According to HSE06, the point defect As_i in rutile MgF2 (remark: a lower state may be missing; this method missed its lab check on levels) has an E_ZPL (electron capture, initial charge +2) of 4.89 eV, a lattice relaxation energy for electron capture by the +2 charge state of 2.11 eV, an avg. phonon energy (e⁻ capture at q = +2) of 51 meV, a S (Huang–Rhys, lower bound) for e⁻ capture at q = +2 of 41.2, a classical electron capture barrier ΔEb (initial charge +2) of 0.91 eV and an emission peak energy for radiative electron capture in charge state +2 of 2.78 eV. At the r2SCAN level, an O atom (bonded to 1 In and 3 Zn; 3.86 Å from the defect) at interstitial H (charge +1; as a hydroxyl; nearest metals Zn at 2.4 Å, In at 2.5 Å, In at 2.7 Å, Ga at 3.0 Å and In at 3.0 Å) in amorphous 3:1:2 indium-gallium-zinc oxide (remark: such values missed their lab check; a learned potential made the glass; the sign means little, as η is near 1) shows an oxygen-17 quadrupolar coupling C_Q of 2.56 MHz and a quadrupole asymmetry parameter η of 0.97. According to DD-PBE0, interstitial N2 in a-InGaZnO with In:Ga:Zn = 4:2:3 (void-adjacent site where it sits as molecular N2 in charge state 0, neither N bonded to a metal, EF at the CBM, relative to N2 gas) (remark: a learned potential made the glass; not checked against measurements; without dispersion; one site in one model) has a formation energy at charge 0 of 1.80 eV. At the ωB97M-V without VV10//ωB97X-D3(BJ) level, gaseous InFCl2 (name: dichlorofluoroindium) (remark: not checked against measurements) shows a static isotropic electronic polarizability α_iso of 9.03 Å^3. According to ωB97M-V/SMD//B3LYP-D4, intermediate 1 for Si-N cleavage of Si(NHSiH3)2F-NHSiH3 (Si3N4 cluster model) by H3PO4 in aqueous solution (3 further explicit waters, etchant at 1 mol/L, associative path; at this point: adduct) has a Wiberg index of the scissile Si–N bond to the leaving group of 0.72, an IAO net charge q(Si) of the central atom of 1.78 e, an intrinsic atomic orbital (IAO) charge of the departing nitrogen of -1.16 e and a bond order (Wiberg) of the new Si–O linkage of 0.35. According to ωB97M-V//r2SCAN+rVV10, the reaction O-H* + HfCp2Me2 → O-Hf(C5H5)2Me* + CH4 (HfCp2Me2 = bis(cyclopentadienyl)dimethylhafnium) at a full inhibitor layer of trimethoxy(propyl)silane (bound by Si(nPr)(OMe)3 + H* → SiC5H13O2* + CH4O; 2.8 per nm²) on a-SiO2 with an OH site density of 4.1 sites/nm² (simulation cell cross-section 1.45 nm²) (remark: not checked against measurements; from a constrained structure, not a true saddle; one patch of a glass that a learned potential made; the slab has a lower form) has a transition-state energy relative to the separated reactants of 3.55 eV, an energy barrier with respect to the adsorbed state of 4.26 eV and a shift of the transition-state energy by the inhibitor, inhibited less uninhibited surface, each at its best site of 4.21 eV. At the r2SCAN+rVV10 level, N2 adsorbed on silicon (100)-(2×1) terminated with one H per dimer atom (adsorbed as the whole molecule, 0.85 per square nanometre) shows a nearest nonbonded approach of adsorbate N to surface H of 2.94 angstrom and a largest adsorption-induced change in N-N bond length of 0.001 angstrom. According to r2SCAN, V_C-H_i in 4H-SiC (4H, q = -1, C site (4 × Si at 1.89 Å)) (remark: such values missed their lab check; the frozen core may make Si's shifts 10 to 20% too large) has an initial-state Si 2p BE shift vs. pristine bulk (one atom at 1.7 Å from the defect center, lower-valued of 2 distinct environments there) of -1.03 eV, an initial-state Si 2p core-level binding energy shift relative to the pristine crystal for an atom 1.7 Å from the defect center (higher value of 2 inequivalent site types at that distance) of -0.95 eV, an initial-state contribution to the Si 2p XPS binding-energy shift from the pristine crystal, averaged over 2 atoms 2.0 Å from the defect centre of -0.23 eV and an initial-state contribution to the Si 2p XPS binding-energy shift from the pristine crystal, averaged over 2 atoms 3.2 Å from the defect centre of -0.33 eV. At the B3LYP-D4/C-PCM level, the third TS of the aqueous SiHF2-GeH3 + HF reaction (Si-Ge bond-breaking pathway, cluster model of SiGe) (3 further explicit waters, etchant at 1 mol/L, associative path; at this point: 2 H transfers) shows a d(Si–Ge) for the bond to the leaving group of 4.274 angstrom and a magnitude of the imaginary wavenumber of 345 1/cm. According to r2SCAN+rVV10//rev-vdW-DF2, the surface reaction cyclo[C(CH2CH3)CH2CH2CH2CH2CH2](ads) → cyclo[C(CH2CH3)CH2CH2CH2CH2CH](ads) + H(ads) on Ru(10-15) (remark: the same calculation in rev-vdW-DF2 missed its lab check) has a forward activation barrier from the adsorbed reactant of 0.18 eV. According to r2SCAN+rVV10, the reaction Hf-O + H2O → Hf-OH + H-O of one molecule with one Hf-O bond in Hf2Si2O5N2 with an amorphous structure (at one 2.36 Å bond picked as typical, with the attacked Hf bonded to 6 O and 1 N, and the leaving O to 3 Hf at angles of 91° and 124° to the bond, with the molecule beside it, before it reacts) (remark: a learned potential made the glass) has a r(Hf_attacked–O_leaving) of 2.31 angstrom, a separation between the Hf under attack and the incoming molecule's O of 2.32 angstrom, a distance of the transferred hydrogen atom from the molecule's oxygen atom of 0.97 angstrom and a separation between the departing oxygen and the hydrogen being transferred of 3.21 angstrom. According to LDA, perovskite SrSnO3 ((110) film at -2% biaxial strain, space group Pnma, pseudocubic axes a ≤ b, single domain at 0 K and fixed strain) (remark: not checked against measurements) has a smallest eigenvalue of the static dielectric tensor of 13.6, a middle eigenvalue of ε_static of 13.9 and a largest principal component of the total (electronic + ionic) static dielectric tensor of 15.4. According to ωB97X-D3(BJ), the transition state (TS) of HfI4(g) + SiF(OSiH3)3(g) → HfFI3(g) + SiI(OSiH3)3(g) (singlet path; second reactant: a molecular model of a fluoride; surface modeled: silica) (remark: another of the model's groups binds in the highest saddle, which may lie too low) has a breaking hafnium–iodine bond distance of 2.88 angstrom, a Hf–I Mayer BO (bond being broken) of 0.69, a breaking silicon–fluorine bond distance of 1.75 angstrom, a Si–F Mayer BO (bond being broken) of 0.75, a Hf···F separation in the nascent bond of 2.25 angstrom and a MBO of the forming Hf–F bond of 0.33. At the ωB97X-D3(BJ) level, gaseous Sb(OMe)2 (name: dimethoxoantimony) shows a distance between the central Sb atom and a coordinating O atom of 1.953 angstrom and a θ(O–Sb–O) of 97 degrees. According to r2SCAN-D4//PBE0-D3(BJ), the gas-phase reaction Ru(Me-amd)2(CO)2 → Ru(Me-amd)(CH3)(CO)2 + CH3NCNCH3 (Me-amd: N,N'-dimethylacetamidinate) (remark: not checked against measurements) has a 298 K enthalpy of reaction of 197.9 kJ/mol. According to HISS, the point defect C_i in monoclinic HfO2 (total magnetic moment 1 μB for q = +3 and 0 μB for q = +2, metastable configuration at q = +2) (remark: one charge is never the lowest (negative U); such values missed their lab check) has a structural relaxation energy of the q = +3 state from the atomic positions of the q = +2 state of 2.04 eV, a Huang–Rhys factor in charge state +3, starting from the geometry of charge state +2 of 53, an effective phonon energy at charge +3, +3/+2 configuration coordinate of 35 meV, a structural relaxation energy of the q = +2 state from the atomic positions of the q = +3 state of 2.01 eV, a Huang–Rhys factor in charge state +2, starting from the geometry of charge state +3 of 47 and an effective phonon energy at charge +2, +3/+2 configuration coordinate of 39 meV. According to HISS, amorphous Ga2O3 with one O atom replaced by F (averaged over sites, EF = CBM, ½F2 and ½O2 references) (remark: a learned potential made the glass; not checked against measurements) has a formation energy at charge +1 of 0.91 eV and a formation energy at charge -1 of 0.16 eV. At the HSE06 level, the point defect Ru_Ga in GaN (total magnetic moment 1 μB for q = 0 and 2 μB for q = -1, metastable configuration at q = -1) (remark: such energies were too low in their lab check) shows an E_abs for electron photoemission to the conduction band from q = -1 (vertical) of 0.82 eV and a vertical transition energy for radiative hole capture, initial charge state -1 of 2.39 eV. According to r2SCAN+rVV10//rev-vdW-DF2, atomic Rh adsorbed on Rh(111) precovered with 9.9 AlCl per nm² (cell cross-section 1.01 nm^2) (remark: the same calculation in rev-vdW-DF2 missed its lab check on clean surfaces; the slab's lower magnetic state isn't used) has an E_form relative to bulk Rh of 0.41 eV and a change in adsorption energy relative to the clean surface (positive = weaker binding) of -1.21 eV. At the LDA level, Be-alloyed rock-salt MgO containing 3 Be in place of Mg per 16 formula units (lowest-energy configuration found, zero stress, space group Cm, pseudocubic axes with a ≤ b ≤ c) (remark: the same calculation in r2SCAN+rVV10 missed its lab check) shows a soft-mode frequency along the a axis of 386 1/cm, a soft-mode wavenumber along b of 418 1/cm, a frequency of the soft mode polarized along c of 418 1/cm, a soft-mode fraction of the ionic dielectric constant along a of 0.13, a soft-mode fraction of the ionic dielectric tensor component ε_ion,bb of 0.08 and a soft-mode dielectric strength normalised to the sum over all polar phonons (E ∥ c) of 0.08. At the PBEsol level, W (Im-3m) (stretched along [100] with all other stress components relaxed to a constant 8 GPa hydrostatic pressure, stress and strain in excess of their hydrostatic values) (remark: not checked against measurements) shows an ideal tensile strength (ITS, first local maximum in true stress) of 31.6 GPa and a nominal tensile strain at the stress maximum of 12.5 %. According to B2GP-PLYP-D3(BJ)//ωB97X-D3(BJ), the vapor-phase elimination of atomic Cl from RuFCl to give RuF (remark: not checked against measurements) has a bond dissociation energy D_0 of 4.23 eV. At the r2SCAN+rVV10 level, a free-standing ZrO2 slab (parent phase: polar orthorhombic Pca21, orientation: (100), cation layers: 6) (polar c axis, 1 O adsorbed as peroxide per 26 Å² cell on each surface) (remark: not checked against measurements; it may have no barrier to the lower form; only metastable) shows a polar displacement at the film center normalized to the bulk value (along the bulk polar direction) of 80 %, a magnitude of the in-plane cation off-centering relative to the anions at the slab center of 0.233 angstrom and an unsigned cation–anion polar displacement along the film normal at mid-thickness of 0.000 angstrom. According to LAK on r2SCAN geometries, an O atom (neighbours Zn at 1.88 Å (which has 4 O), Zn at 1.96 Å (4 O), Zn at 2.00 Å (3 O), Zn at 2.02 Å (4 O); 3.57 Å from the defect) at an O vacancy holding one H (charge -1; as H on metal; the missing O was bonded to 1 In, 1 Ga and 2 Zn; nearest metals Zn at 1.7 Å, Zn at 1.8 Å, Ga at 1.8 Å, In at 2.6 Å and Zn at 3.3 Å) in amorphous InGaZnO4 (cooled at 270 K/ps) (remark: such values missed their lab check; a learned potential made the glass; it may ionize in a larger cell; metals trap two of the electrons, and in HSE06 such forms are almost never as stable as charge +1) has an oxygen-17 quadrupolar coupling C_Q of 3.43 MHz and a quadrupole asymmetry parameter η of 0.48. According to r2SCAN with HSE06 band edges, interstitial P in CuAu-ordered GaAlAs2 (P-4m2) (an ordered alloy) (remark: a lower state may be missing; a charge may not be stable) has an E_ZPL (electron capture, initial charge 0) of 1.02 eV, a lattice relaxation energy for electron capture by the 0 charge state of 0.20 eV, an avg. phonon energy (e⁻ capture at q = 0) of 32 meV, a S (Huang–Rhys, lower bound) for e⁻ capture at q = 0 of 6.4, a classical electron capture barrier ΔEb (initial charge 0) of 0.82 eV and an emission bandwidth at 300 K for electron capture by a center of charge 0 of 0.26 eV. According to a mean-field microkinetic model on rev-vdW-DF2 (worse than guessing on published processes), the CoCl2(TMEDA)/Si2H6 thermal ALD process for CoSi on CoSi(100) with mixed Co/Si termination (doses: 10 Pa for 2 s then 100 Pa for 10 s, with 5 s purges, tmeda: tetramethylethylenediamine) (remark: this model missed its lab check; growth from the precursor alone may be false; the precursor already loosens a ligand as it lands; the model has no sink for the precursor's carbon, so any that stays limits growth; some by-products' volatility is assumed; self-limited growth, off the film's composition, with solid C favoured; the amount may depend on the film's assumed reach) has a net Co deposition per ALD cycle at 300 °C of 15 atoms/nm² and a net Si deposition per ALD cycle at 300 °C of 31 atoms/nm². According to r2SCAN+rVV10, wurtzite-structure BeO with 25% of its cation sites occupied by Mg (cell and ions relaxed to zero stress, one Be36Mg12O48 SQS cell, single ferroelectric domain) (remark: not checked against measurements) has an e33 of 1.33 C/m², an e31 of -0.56 C/m², an e15 of -0.21 C/m² and an effective e31 of a clamped film of -1.06 C/m². According to PBEsol (partly with r2SCAN force constants) + T-matrix and Boltzmann transport, the point defect Ca_Ge in Ge (1E20 defects/cm3 of charge -2, Ca shifted off its lattice site (interstitial-like, adjacent vacancy), phonon scattering by carriers not included) (remark: the same calculation in r2SCAN missed its lab check on dopants that give free carriers; from a small supercell, whose images affect the defect strongly; the host's gap nearly or wholly closes in this functional; rough, as an atom is too loosely held to be harmonic; sensitive to a small gap between the defect's levels) has a mean inverse phonon lifetime at 0.5 THz from defect-induced force-constant changes alone of 0.43 ns⁻¹, a mean inverse phonon lifetime at 1 THz from defect-induced force-constant changes alone of 93 ns⁻¹, a mean inverse phonon lifetime at 1.5 THz from defect-induced force-constant changes alone of 110 ns⁻¹, a mean inverse phonon lifetime at 2 THz from defect-induced force-constant changes alone of 120 ns⁻¹, a mean inverse phonon lifetime at 3 THz from defect-induced force-constant changes alone of 100 ns⁻¹ and a mean inverse phonon lifetime at 4 THz from defect-induced force-constant changes alone of 150 ns⁻¹. According to r2SCAN+rVV10, a parallel bilayer of PtSe2 on SnS2 with its upper layer shifted 7/12 of the cell's long diagonal from AbC CaB stacking (sites lettered from the bottom, anions in capitals, strained to a common lattice, AbC AbC is at 1/3) (remark: not checked against measurements) has a ΔE_stack vs. AbC AbC of 4.70 meV per unit cell, an interlayer distance between facing atomic planes of 3.124 angstrom and an out-of-plane potential difference (top minus bottom, in vacuum) of -5.5 mV. At the ωB97M-V//ωB97X-D3(BJ) level, the gas-phase dissociative ionization e⁻ + GeMe(OMe) → GeMe⁺ + OCH3 + 2 e⁻ (remark: not checked against measurements) shows a thermochemical onset at 0 K of 10.71 eV. At the HSE06 level, an O vacancy with added F near the interface of orthorhombic Hf0.5Zr0.5O2(100) on amorphous SiO2 (depth into orthorhombic Hf0.5Zr0.5O2 from interface 1: 0.3 Å) (remark: one site in one model) shows a net spin magnetic moment in charge state 0 of 1 μ_B, a d_min of the F atom (bond to Si, q = 0) of 1.663 angstrom, an IAO partial charge on F (charge state 0) of -0.48 e and a largest atomic Hirshfeld spin population, on Zr, charge state 0 of 0.69 μ_B. At the r2SCAN+rVV10 level, wurtzite GaN with Zn on 16.7% of the cation sites and Hf on 16.7% of the cation sites (stress-free, one quasi-random Ga32Zn8Hf8N48 cell, single domain) (remark: not checked against measurements) shows an e33 of 1.61 C/m², an e31 of -0.51 C/m², an e15 of -0.28 C/m² and an effective e31 of a clamped film of -1.20 C/m².